Calculated properties

[r²SCAN+U] GeV3O9 (Cc): calculated Kane parameter Ep for the transition across the lowest direct bandgap = 0.21 eV, calculated absorption onset relative to the band gap = 0.12 eV, double refraction for 589 nm light = 0.160, refractive index n (λ = 589 nm) = 2.00
[r²SCAN+U] CaTi₂O₄ (Cmcm): calculated Kane parameter Ep for the transition across the lowest direct bandgap = 0.00 eV, calculated absorption onset relative to the band gap = 0.25 eV, double refraction for 589 nm light = 0.044, refractive index n (λ = 589 nm) = 2.37
[r2SCAN] CuNb2HS4 (Pmma), gap: HSE06, wavelength: 589, thickness: 30: calculated Kane parameter Ep for the transition across the lowest direct bandgap = 0.70 eV
[r2SCAN] GaAsHBr (P3m1): calculated Kane parameter Ep for the transition across the lowest direct bandgap = 9.73 eV
[r2SCAN] CrTiTaO₆ (P312), gap: HSE06, wavelength: 193, thickness: 500: calculated Kane parameter Ep for the transition across the lowest direct bandgap = 0.02 eV
[r²SCAN+rVV10] Dy₉S₈F₁₁ (Imm2) (remark: 4f levels left out): calculated Kane parameter Ep for the transition across the lowest direct bandgap = 0.04 eV
[r2SCAN] Ca₂Hf₅O₁₂ (P1̄): calculated Kane parameter Ep for the transition across the lowest direct bandgap = 0.11 eV
[r2SCAN] zinc-blende BSb: calculated Kane parameter Ep for the transition across the lowest direct bandgap = 12.23 eV
[r²SCAN+U] CuO (P2₁/c): calculated Kane parameter Ep for the transition across the lowest direct bandgap = 0.00 eV, calculated absorption onset relative to the band gap = 0.18 eV, double refraction for 589 nm light = 1.527, refractive index n (λ = 589 nm) = 3.97; vs lab value: CuO (tenorite, C2/c): size of the birefringence 0.54 (single crystal), refractive index 2.63 (at 589 nm)
[r²SCAN+U] Ta₂V₄O₉ (R3̄c): calculated Kane parameter Ep for the transition across the lowest direct bandgap = 0.07 eV, calculated absorption onset relative to the band gap = 0.15 eV, double refraction for 589 nm light = 0.499, refractive index n (λ = 589 nm) = 2.86
[r²SCAN+rVV10] GaAlTe5 (I-4): calculated Kane parameter Ep for the transition across the lowest direct bandgap = 1.25 eV
[r2SCAN] MoO2Cl2 (R32): calculated Kane parameter Ep for the transition across the lowest direct bandgap = 0.00 eV
[r2SCAN] LaMgZnNbN₄ (Cc): calculated Kane parameter Ep for the transition across the lowest direct bandgap = 0.02 eV
[r2SCAN] PtGaIrSiS₂ (P2₁), gap: own, wavelength: 248, thickness: 500: calculated Kane parameter Ep for the transition across the lowest direct bandgap = 1.03 eV
[r2SCAN] Ca₂InO(OH)₃ (R3m), gap: HSE06, wavelength: 589, thickness: 500: calculated Kane parameter Ep for the transition across the lowest direct bandgap = 3.12 eV
[r2SCAN] Sn₂₇O₅₂ (P2/m), gap: G0W0, wavelength: 589, thickness: 500: calculated Kane parameter Ep for the transition across the lowest direct bandgap = 0.38 eV